{"compound": "WNiCuAl", "space_group": "P4mm", "method": "PBE", "remark": "without LO-TO splitting", "highest-frequency Γ mode without LO–TO splitting [cm⁻¹]": 301}
{"compound": "C3Ta2Ti", "space_group": "P-3m1", "method": "PET-OMAD-S (machine-learned potential)", "volume [A^3/atom]": 11}
{"compound": "PtSi2Ti", "space_group": "Pmmm", "system": "-3.6% uniaxial strain parallel to [010]", "method": "LAK", "mean density of states in a window of roughly ±0.4 eV centred on EF [states/eV per atom]": 0.502}
{"compound": "rutile-type O2W", "expt.": "O2W (monoclinic, P21/c): density 10.82 g/cm³ (X-ray density)", "method": "PBE", "mass density [g/cc]": 10.57, "lattice parameter a [angstrom]": 5.008, "unit-cell edge length c [angstrom]": 2.705}
{"compound": "NaSb", "space_group": "P63/mmc", "system": "starting from the NiAs-type structure", "method": "LDA", "remark": "doubtful", "mean density of states in a window of roughly ±0.2 eV centred on EF [states/eV per atom]": 0.493, "average band velocity magnitude at EF [10⁵ m/s]": 3.421}
{"compound": "spinel CdCr2Se4", "system": "under uniaxial strain of +2% in the [111] direction, other dimensions fixed", "expt.": "unstrained CdCr2Se4 (spinel, Fd-3m): saturation moment per atom 0.86 μB (4.2 K)", "method": "r2SCAN", "magnetic moment per atom [μB/atom]": 0.9}
{"compound": "MnBiS3", "space_group": "C2/m", "method": "rev-vdW-DF2", "maximum site-projected spin moment [μ_B]": 2.576}
{"compound": "wurtzite GeSi", "space_group": "P63mc", "system": "-3% uniaxial strain parallel to [11-20]", "method": "GFN1-xTB (tight binding)", "energy difference ΔE with respect to the unstrained lattice [meV/atom]": 7.614, "uniaxial normal stress (compression negative) [GPa]": -3.578}
{"compound": "As4Ca3Zn4", "space_group": "Immm", "method": "PBEsol", "mean density of states in a window of roughly ±0.4 eV centred on EF [states/eV per atom]": 0.195}
{"compound": "CCo3", "space_group": "Pnma", "system": "-3.6% uniaxial strain parallel to [100]", "method": "LDA", "mean density of states in a window of roughly ±0.4 eV centred on EF [states/eV per atom]": 1.170, "spin polarization near EF [%]": -40.55, "maximum site-projected spin moment [μ_B]": 0.908}
{"compound": "SSeZn2", "space_group": "P3m1", "system": "+1.5% uniaxial strain parallel to [11-20]", "method": "PBEsol+D3(BJ)", "calculated Eg (direct) [eV]": 1.790}
{"compound": "EuHgInNa", "space_group": "P4/nmm", "method": "r2SCAN", "formation energy per atom [eV per atom]": -0.4}